Calculated properties

Sc6GeSe2S3(010) surface (C2/m, No. 12), film thickness 11.2 Å / DFT-r2SCAN / work function: 3.02 eV
FePdNi4 (C2/m), (100) surface, 7.5 Å film / DFT-HSE06 / work function: 4.13 eV
MgYPd(10-10) surface (P-62m, No. 189), film thickness 19.2 Å / DFT-r2SCAN / work function: 3.08 eV
MoCS(010) surface (Cmc21, No. 36), film thickness 5.0 Å / DFT-PBEsol / work function: 4.67 eV
Ti4IrCu(110) surface (P4/mmm, No. 123), film thickness 8.5 Å / DFT-HSE06 / work function: 4.09 eV
WAl, (001)-oriented film, thickness ≈ 12 Å, indexed as {100} in the underlying cubic cell, Pt substituted for the outermost Al / DFT-PBEsol / work function: 5.18 eV
Ti3FeRh2 (P4/mmm), (110) surface, 6.2 Å film / DFT-PBEsol / work function: 4.45 eV
LaTeSe2O(100) surface (P4/nmm, No. 129), film thickness 4.1 Å / DFT-PBEsol / work function: 3.82 eV
Pd3Zn2Al2(0001) surface (R-3m, No. 166), film thickness 20.4 Å / optB86b-vdW / work function: 4.48 eV
GdNiAl (P-62m), (10-10) surface, 17.7 Å film / DFT-r2SCAN / work function: 2.98 eV
Rh5InAl4(110) surface (P4/mmm, No. 123), film thickness 8.4 Å / vdW-DF3-opt2 / work function: 4.93 eV
RuPdAs(110) surface (F-43m, No. 216), film thickness 8.1 Å / DFT (LDA) / work function: 4.97 eV
Mg2ScSn3(010) surface (Cmmm, No. 65), film thickness 14.3 Å / DFT-PBEsol / work function: 3.83 eV
La3MnGa3Ge2(10-10) surface (P-62m, No. 189), film thickness 18.7 Å / DFT-PBEsol (remark: not the ground state) / work function: 2.82 eV
Y5NiAu4(101) surface (P4/mmm, No. 123), film thickness 6.9 Å / r2SCAN+rVV10 / work function: 3.46 eV
ScZr4In5 (P4/mmm), (101) surface, 9.3 Å film / HSE03 / work function: 3.66 eV
La2Y3 (R-3m), (11-20) surface, 3.6 Å film / HSE12 (remark: doubtful: the cells may differ in a second way, such as a distortion that only some of them made, so their differences needn't come from the stated change) / work function: 2.65 eV
Y2ZnIn, (110)-oriented film, ~8 Å thick, outermost In replaced by Cd / DFT-r2SCAN / work function: 3.75 eV
Ti5In2Bi(100) surface (I4/mmm, No. 139), film thickness 6.3 Å / DFT-PBEsol / work function: 4.11 eV
CrAl3, (0001)-oriented film, ~9 Å thick, outermost Al replaced by Ga / DFT-HSE06 (remark: doubtful) / work function: 4.22 eV
CaNi4Sn6(001) surface (I-42m, No. 121), film thickness 9.4 Å / DFT-HSE06 / work function: 4.55 eV
TiTaSn, (001)-oriented film, ~7 Å thick / DFT-r2SCAN / work function: 4.08 eV
PtVMoSe6 (Cm, No. 8), free-standing 2D crystal, 1-layer-thick film / r2SCAN+rVV10+SOC / work function: 5.62 eV
Pd5Au7 (C2/m), (100) surface, 12.8 Å film / rev-vdW-DF2 / work function: 5.46 eV
MoMn2Ga(110) surface (Fm-3m, No. 225), film thickness 6.2 Å / BEEF-vdW (remark: doubtful) / work function: 4.63 eV
Ti2Se(100) surface (C2/m, No. 12), film thickness 13.7 Å / DFT-HSE06 / work function: 4.23 eV
Bi3AsSe2(010) surface (C2/c, No. 15), film thickness 20.7 Å / DFT-r2SCAN / work function: 3.79 eV
HfNb2Ga2(100) surface (P4/mbm, No. 127), film thickness 10.5 Å / vdW-DF-C09 / work function: 3.74 eV
VMo2(001) surface (C2/m, No. 12), film thickness 8.7 Å / DFT-HSE06 / work function: 4.61 eV
Y3ScIn4(110) surface (P4/mmm, No. 123), film thickness 7.7 Å / DFT-PBEsol / work function: 3.80 eV
FeAl(001) surface (Imma, No. 74), film thickness 16.3 Å / r2SCAN+rVV10 / work function: 4.46 eV
Zr3MoAl2N2 (P3m1), (11-20) surface, 6.4 Å film / DFT (LDA) / work function: 3.45 eV